DFT results

## C14H15NO4 (P-1)
HSE results
calculated least direct gap: 3.19 eV
calculated band gap with spin-orbit coupling: 3.06 eV

## NiPdGaF6 (C2/c)
r2SCAN+U results
bulk over shear modulus: 3.30
longitudinal sound speed: 4.05 km/s
transverse sound speed: 1.88 km/s
mean sound speed: 2.12 km/s
Debye temperature: 266 K
minimum lattice thermal conductivity: 0.77 W/(m K)

## PdPtCuSn (I-4m2)
r²SCAN results
permittivity at 633 nm (ε1): -2.7
permittivity at 633 nm (ε2): 12

## YMgIr (Pnma, No. 62)
r²SCAN results
states at the Fermi level per eV per atom of its element (Y 4d): 0.52
states at the Fermi level per eV per atom of its element (Ir 5d): 0.23